DFT results

Compound & Symmetry & System & Theory & Remark & Result & experimental value \\
\hline
Co$_4$GeBi & P-6m2 & - & PBE & - & spin polarisation near the Fermi level -40.56 %; largest local spin magnetic moment μ$_{spin}$ 1.120 Bohr magnetons & - \\
Ba3Ru2O7 & I4/mmm & +2% uniaxial strain along [001] & PBEsol & - & spin polarisation near the Fermi level -2.03 %; E$_{strain}$ 2.013 meV/atom & - \\
RuHfSr3O7 & I4mm & +1.6% biaxial strain in the (001) plane & PBE & - & spin polarisation near the Fermi level -53.81 %; largest local spin magnetic moment μ$_{spin}$ 1.513 Bohr magnetons; ⟨σ$_∥$⟩ (tension positive) 4.044 GPa & - \\
FeCl2 & P42/mnm & -1.6% biaxial strain in the (001) plane & PBE & not the ground state & spin polarisation near the Fermi level -100 %; largest local spin magnetic moment μ$_{spin}$ 3.490 Bohr magnetons; ⟨σ$_∥$⟩ (tension positive) -0.966 GPa & unstrained FeCl2 (hexagonal, R-3m): ordered moment 4.4 μB (for Fe, neutron diffraction) \\
GdCo2Ge2 & I4/mmm & - & PBEsol & doubtful & spin polarisation near the Fermi level 7.34 % & - \\
VSi & F-43m & - & PBE & doubtful & spin polarisation near the Fermi level 44.37 % & - \\
CdNi$_3$O$_4$ & Pm-3m & uniaxial [111] strain of +0.5% & PBE & doubtful & spin polarisation near the Fermi level -60.42 %; largest local spin magnetic moment μ$_{spin}$ 1.662 Bohr magnetons & - \\
lanthanum vanadite (LaVO$_3$) & Pm-3m & - & AM05 & doubtful & spin polarisation near the Fermi level 21.35 %; largest local spin magnetic moment μ$_{spin}$ 0.455 Bohr magnetons & LaVO3 (phase not stated): ordered moment 1.3 μB (for V, C-type antiferromagnetic phase, approximate) \\
CrTiNbN3 & P3m1 & -1% biaxial strain in the (0001) plane & PBE & - & spin polarisation near the Fermi level -5.74 %; largest local spin magnetic moment μ$_{spin}$ 2.349 Bohr magnetons; ⟨σ$_∥$⟩ (tension positive) -4.883 GPa & - \\
MnRu & Pm-3m & - & r²SCAN+rVV10 & - & spin polarisation near the Fermi level 61.77 %; largest local spin magnetic moment μ$_{spin}$ 3.382 Bohr magnetons & - \\
ReWS3Se & P3m1 & - & LDA & doubtful & spin polarisation near the Fermi level -15.00 % & - \\
cubic perovskite barium ruthenate & Pm-3m & - & r2SCAN & - & spin polarisation near the Fermi level -54.39 % & - \\